SevenNet-0+D3(BJ) (machine-learned potential) predicts that Ta2O5 in Cmmm has a relative total energy (I4/mmm phase taken as zero) of -156.0 meV atom⁻¹.
mBJ predicts that Pb2HfSnO6 in P4/mmm has a theoretical minimum direct band gap of 3.681 eV.
HSE06@PBE gives Y2O3 in Pbcn a theoretical band gap of 6.17 eV. As measured, Y2O3 (Ia-3) has a band gap of 5.6 eV (approximate value).
PBE predicts that thortveitite (Sc2Si2O7) in C2/m (+3% biaxial strain in the (001) plane) has a conduction-band effective mass of 2.20 mₑ.